Calculated properties

Crystal; Symmetry; Case; Theory; Remark; Result
Mo; Im-3m; randomly placed Cu atoms on Mo sites, 6.0 per 100 lattice sites; DFT-PBEsol; -; DOS at E_F 0.62 states/(eV atom)
RhAl; Pm-3m; randomly distributed substitutional Cl on Rh sites, 11.8 per 100 lattice sites, or 24% of the Rh sites; DFT-PBEsol; "the lattice partly rebuilt itself on relaxing; a cell changed shape, which a film might not allow; not fully relaxed"; DOS at E_F 0.26 states/(eV atom)
AuAl2; Fm-3m; suspended 0.83 nm diameter [100]-oriented nanowire, 18 atoms per repeat, as Al12Au6; PBEsol on rescaled r2SCAN geometries; -; DOS at E_F 0.480 states/(eV atom)
Mo3Si; Pm-3n; free-standing (100) nanofilm (thickness 1.16 nm), 9 atomic layers, both faces Mo/Si-terminated; RPBE on rescaled r2SCAN geometries; -; DOS at E_F 0.614 states/(eV atom)
CoSi; P213; random distribution of silicon vacancies, 6.2 per 100 lattice sites, or 12% of the Si sites, begun with parallel moments; DFT-PBEsol; not fully relaxed; DOS at E_F 0.79 states/(eV atom)
NbP; I41md; suspended 1.21 nm diameter [100]-oriented nanowire, 24 atoms per repeat, as Nb12P12; PBEsol on rescaled r2SCAN geometries; functionals differ widely on its moments; DOS at E_F 0.620 states/(eV atom)
Ir; Fm-3m; randomly distributed substitutional Ta on Ir sites, 12.0 per 100 lattice sites; LDA on PBEsol geometries; -; DOS at E_F 0.80 states/(eV atom)
TaN; P-6m2; free-standing 1.3 nm thick (0001) film, 9 atomic layers, both faces Ta-terminated, with 6.7 Cl atoms/nm² adsorbed in an ordered layer on the top face; DFT-r2SCAN; a slightly lower magnetic state may exist; Fermi-level DOS normalized per conductor atom 0.215 states/(eV atom)
Ta2N; P-3m1; free-standing 0.65 nm diameter [0001] nanowire, 12 atoms per repeat, as Ta8N4; RPBE on rescaled r2SCAN geometries; another spin state competes; DOS at E_F 0.873 states/(eV atom)
PtAl2; Fm-3m; free-standing 0.47 nm diameter [100] nanowire, 6 atoms per repeat, as Al4Pt2; RPBE on rescaled r2SCAN geometries; -; DOS at E_F 0.448 states/(eV atom)
HfN; Fm-3m; suspended 0.43 nm diameter [111]-oriented nanowire, 10 atoms per repeat, as Hf5N5; RPBE on rescaled r2SCAN geometries; -; smeared DOS at E_F (Fermi level inside the gap) 0.0041 states/(eV atom)